{"formula": "orthorhombic Ti6CrSb2", "sg": "Amm2, orthorhombic", "case": "+2% uniaxial deformation along [001], cell otherwise fixed", "xc": "PBEsol", "density of states within about 0.2 eV of the Fermi level [states/eV per atom]": 1.107, "energy relative to the unstrained cell [meV/atom]": 3.250, "uniaxial stress, positive in tension [GPa]": 3.197}
{"formula": "cubic ZrPd2Ga", "sg": "Fm-3m, cubic", "xc": "LDA", "density of states within about 0.2 eV of the Fermi level [states/eV per atom]": 0.655, "mean Fermi velocity [10⁵ m/s]": 4.069}
{"formula": "Fe3Ni", "sg": "P2/m", "xc": "PBEsol+SOC", "density of states within about 0.2 eV of the Fermi level [states/eV per atom]": 1.016, "largest spin moment on one atom [μB]": 2.452, "largest orbital moment on one atom, in size [μB]": 0.049}
{"formula": "tetragonal MgCoNi2B", "sg": "P4/mmm, tetragonal", "xc": "MGGAC", "remark": "doubtful: the average over energy may be far from the value at the Fermi level itself, and can even change the other way", "density of states within about 0.2 eV of the Fermi level [states/eV per atom]": 0.338}
{"formula": "hexagonal VCu3", "sg": "P63/mmc, hexagonal", "xc": "r2SCAN", "remark": "not the ground state", "density of states within about 0.2 eV of the Fermi level [states/eV per atom]": 0.868, "spin polarisation near the Fermi level [%]": 45.16, "shear modulus (Hill average) [GPa]": 49.66, "Young's modulus (Hill average) [GPa]": 132.8, "elastic constant C11 [GPa]": 212.3, "elastic constant C12 [GPa]": 133.7}
{"formula": "LaFeSi3", "sg": "I4mm", "case": "-4.5% uniaxial strain along [110], other dimensions held", "xc": "optB88-vdW", "density of states within about 0.2 eV of the Fermi level [states/eV per atom]": 0.449}
{"formula": "tetragonal Zr4PtGa", "sg": "I422, tetragonal", "xc": "PBEsol", "density of states within about 0.2 eV of the Fermi level [states/eV per atom]": 1.001}
{"formula": "ZrIrCo4", "sg": "F-43m", "xc": "HISS", "density of states within about 0.2 eV of the Fermi level [states/eV per atom]": 0.554, "spin polarisation near the Fermi level [%]": -28.76, "largest spin moment on one atom [μB]": 1.964}
{"formula": "hexagonal TiS", "sg": "P-6m2, hexagonal", "case": "(11-20)-plane biaxial strain: +0.8%", "xc": "r2SCAN", "density of states within about 0.2 eV of the Fermi level [states/eV per atom]": 0.160, "mean Fermi velocity [10⁵ m/s]": 2.402, "energy relative to the unstrained cell [meV/atom]": 1.668, "mean in-plane stress, positive in tension [GPa]": 2.548}
{"formula": "Cr3Si-type Mo3Si", "case": "(001)-plane biaxial strain: +3%", "xc": "HSE06", "density of states within about 0.2 eV of the Fermi level [states/eV per atom]": 0.370}
{"formula": "Mn2Ru5Co", "sg": "P3m1", "xc": "r2SCAN", "density of states within about 0.2 eV of the Fermi level [states/eV per atom]": 0.887, "spin polarisation near the Fermi level [%]": -14.94, "largest spin moment on one atom [μB]": 3.661}
{"formula": "trigonal Fe7Co2", "sg": "P-3m1, trigonal", "case": "(0001)-plane biaxial strain: +1.5%", "xc": "optPBE-vdW", "density of states within about 0.2 eV of the Fermi level [states/eV per atom]": 0.530, "spin polarisation near the Fermi level [%]": -13.53, "largest spin moment on one atom [μB]": 2.619, "energy relative to the unstrained cell [meV/atom]": 5.689, "mean in-plane stress, positive in tension [GPa]": 5.380}